Calculated properties

DFT-HSE06 predicts that the point defect Ru(Zr) in monoclinic ZrO2 (P2_1/c, monoclinic) (charge +1, spin 3/2, about C1 symmetry, nucleus: Zr with 7 O at 2.05 to 2.33 Å, 3.37 Å from the atom with the most spin) (remark: hardly checked against measurements for such a metal; the isotropic part lacks core polarization) has a ⁹¹Zr dipolar hyperfine term T (A∥ = a_iso + 2T) of -0.63 MHz.